- SrGeF₆ (R3̄, No. 148): r²SCAN energy of formation -3.3 eV/atom
- Cs₃GaSe₃ (C2/m, No. 12): r²SCANh energy of formation -1.3 eV/atom
- AgIn5Hf2(BO3)8 (P63/m): r²SCAN energy of formation -2.5 eV/atom
- Na2La14Ge7Te8 (C2/m): r²SCAN energy of formation -1.3 eV/atom
- Ru₄GaAl₄Ge (Pmm2, No. 25): r²SCAN energy of formation -0.6 eV/atom
- Zr₂O₃Te (Pca2₁, No. 29): r²SCAN+rVV10 energy of formation -3.1 eV/atom
- Y2RuAl (Fm-3m): r²SCAN energy of formation -0.4 eV/atom
- Mg5Bi2Te2 (P-4m2): r²SCAN+rVV10 energy of formation -0.6 eV/atom
- Y₁₁W₁₂SbO₄₈ (P1, No. 1): r²SCAN+U energy of formation -2.8 eV/atom
- GdSb12As11Te36 (Cm): r²SCAN+rVV10 energy of formation -0.1 eV/atom
- Pd₆In₂B (P6₃mc, No. 186): PBEsol energy of formation -0.5 eV/atom
- Ti3AlC4 (Pm-3m): r²SCAN energy of formation -0.6 eV/atom
- BiScSnO₆ (P2/c, No. 13): r²SCAN+rVV10 energy of formation -2.1 eV/atom
- Li3Ti7Ir7Cu3Ga3Sb4 (R3): r²SCAN energy of formation -0.7 eV/atom
- Na₂CeHgF₈ (P4/nmm, No. 129): r²SCAN energy of formation -3.1 eV/atom
- BiVWO₇ (P2₁, No. 4): r²SCAN+rVV10 energy of formation -2.1 eV/atom